Computed values

adsorbed MoO$_2$(CH$_3$)I on Mo(110) | RPBE//rev-vdW-DF2 (remark: the same calculation in rev-vdW-DF2 missed its lab check) | formation energy (reference states: Mo(s), CH$_4$(g), HI(g), H$_2$O(g), H$_2$(g)): -2.20 eV
Al/Rh-terminated RhAl(110) with adsorbed CHCCHCC | optB88-vdW//rev-vdW-DF2 (remark: the same calculation in rev-vdW-DF2 missed its lab check) | formation energy with CH$_4$(g) and H$_2$(g) as reference states: 7.59 eV